Calculated properties

Compound, Symmetry, Theory, Refractive index at long wavelengths, Electronic permittivity, Refractive index at 589 nm, Abbe number, Onset of direct absorption at 1 per μm [eV], Calculated onset above band gap [eV]
PdPbRb₂F₆, "Fm3̄m, No. 225", r2SCAN shifted to the HSE06 gap, 1.71, 2.92, 1.78, 10, 3.21, 0.02